Simulation summary

Crystal & Case & Functional & Remark & Nuclear quadrupole coupling constant of ⁵⁵Mn [MHz] \\
\hline
wurtzite GaN & (Mn$_{\mathrm{Ga}}$–S$_{\mathrm{N}}$) defect complex, charge 0, spin 5/2, about Cs symmetry, nucleus: Mn with 3 N at 2.02 to 2.03 Å and 1 S at 2.33 Å, part of the defect and with the most spin & PBEsol on HSE06 geometries & not checked against measurements & 66.0 \\